Computed values

We ran PBEsol on HSE06 geometries on a Ga dangling bond (backed by three N) with added H (charge +2; 0.3 Å into the amorphous SiO2 from the interface; nearest its centre are O at 1.7 Å, Ga at 1.8 Å and N at 2.0 Å) in a stack of SiO₂-covered GaN(1-100) (remark: atoms' shifts narrowly missed their lab check; one small model of the interface; the passivant doesn't stay bonded at the defect; a bond of the stack has broken; the defect has rebonded away from its first site) and found that its initial-state O 1s binding-energy shift caused by the defect (one atom 1.7 Å from the defect's centre) is 3.64 eV, its initial-state Ga 2p binding-energy shift caused by the defect (one atom 1.8 Å from the defect's centre) is 1.75 eV, its initial-state N 1s binding-energy shift caused by the defect (one atom 2.0 Å from the defect's centre) is 1.69 eV, its initial-state Ga 2p binding-energy shift caused by the defect (one atom 2.3 Å from the defect's centre) is 2.41 eV, its initial-state O 1s binding-energy shift caused by the defect (one atom 2.6 Å from the defect's centre) is 1.21 eV and its initial-state Si 2p binding-energy shift caused by the defect (one atom 3.1 Å from the defect's centre) is 1.90 eV.

When La on Zr's site (2.7 Å into the orthorhombic Hf0.5Zr0.5O2 from the electrode's outer plane that the polarization points towards; nearest its centre are La at 0.0 Å, O at 2.3 Å and O at 2.4 Å) in a stack of W(001)/orthorhombic Hf₀.₅Zr₀.₅O₂/W(001) stack with 6.0 extra O atoms per nm² is calculated with PBEsol on r²SCAN geometries (remark: atoms' shifts narrowly missed their lab check; one small model of the interface; the stack has a lower, rebuilt form; includes a wider rearrangement of the stack), the initial-state O 1s binding-energy shift caused by the defect (one atom 2.7 Å from the defect's centre) is 0.42 eV, the initial-state W 4f binding-energy shift caused by the defect (mean over 2 atoms 3.2 Å from the defect's centre) is -0.06 eV, the initial-state Zr 3d binding-energy shift caused by the defect (one atom 3.6 Å from the defect's centre, the lower in value of 2 sorts there) is 0.14 eV, the initial-state Zr 3d binding-energy shift caused by the defect (one atom 3.6 Å from the defect's centre, the higher in value of 2 sorts there) is 0.32 eV, the initial-state Hf 4f binding-energy shift caused by the defect (one atom 3.6 Å from the defect's centre) is -0.04 eV and the initial-state Zr 3d binding-energy shift caused by the defect (one atom 3.7 Å from the defect's centre) is -0.01 eV.

We ran PBEsol on HSE06 geometries on an O vacancy with added S (charge 0; 0.3 Å into the amorphous Al2O3 from the interface; nearest its centre are S at 0.0 Å, Al at 2.2 Å and Al at 2.4 Å) in a stack of bilayer of a-Al₂O₃ on top of a-InGaZnO₄ (remark: atoms' shifts narrowly missed their lab check; one small model of the interface; includes a wider rearrangement of the stack) and found that its initial-state O 1s binding-energy shift caused by the defect (one atom 2.9 Å from the defect's centre, the highest in value of 3 sorts there) is 0.10 eV, its initial-state O 1s binding-energy shift caused by the defect (one atom 3.0 Å from the defect's centre, the lower in value of 2 sorts there) is -0.10 eV, its initial-state O 1s binding-energy shift caused by the defect (one atom 3.0 Å from the defect's centre, the higher in value of 2 sorts there) is 0.07 eV, its initial-state O 1s binding-energy shift caused by the defect (one atom 3.1 Å from the defect's centre, the lower in value of 2 sorts there) is -0.09 eV, its initial-state O 1s binding-energy shift caused by the defect (one atom 3.1 Å from the defect's centre, the higher in value of 2 sorts there) is -0.02 eV and its initial-state O 1s binding-energy shift caused by the defect (one atom 3.2 Å from the defect's centre) is -0.34 eV.

We ran PBEsol on HSE06 geometries on an O vacancy (charge +2; 1.8 Å into the amorphous HfO2 from the interface; nearest its centre are O at 1.8 Å, Hf at 2.2 Å and O at 2.4 Å) in a stack of bilayer of a-HfO₂ on top of a-InGaZnO₄ (remark: atoms' shifts narrowly missed their lab check; one small model of the interface) and found that its initial-state O 1s binding-energy shift caused by the defect (one atom 2.7 Å from the defect's centre) is 0.49 eV, its initial-state O 1s binding-energy shift caused by the defect (one atom 2.8 Å from the defect's centre, the lower in value of 2 sorts there) is 0.35 eV, its initial-state O 1s binding-energy shift caused by the defect (one atom 2.8 Å from the defect's centre, the higher in value of 2 sorts there) is 0.43 eV, its initial-state O 1s binding-energy shift caused by the defect (one atom 2.9 Å from the defect's centre) is 0.29 eV, its initial-state Hf 4f binding-energy shift caused by the defect (one atom 3.0 Å from the defect's centre) is 0.20 eV and its initial-state O 1s binding-energy shift caused by the defect (one atom 3.2 Å from the defect's centre) is 0.25 eV.